Calculated properties

compound	symmetry	functional	volume per atom [Å3/atom]
TiNbMoZn	P4mm	AM05	15.6